Task: estimate the PET-MAD, by classical dynamics result for Na4WO5 [C2/c] (element: Na, temperature: 600, vacancies: 2) (remark: an upper limit).
Answer: log₁₀ D*(Na) (value or upper bound, 600 K, 2% Na vacancies, uMLIP MD) -7.83 cm²/s and log10 partial ionic conductivity of sodium at 600 K with 2% of Na sites unoccupied (MD with a universal ML force field, value or upper bound) -2.82 S/cm

Task: estimate the PET-MAD, by classical dynamics result for Na3LaH2O2 [R-3m] (element: Na, temperature: 600, vacancies: 2) (remark: an upper limit).
Answer: log₁₀ D*(Na) (value or upper bound, 600 K, 2% Na vacancies, uMLIP MD) -6.78 cm²/s and log10 partial ionic conductivity of sodium at 600 K with 2% of Na sites unoccupied (MD with a universal ML force field, value or upper bound) -1.95 S/cm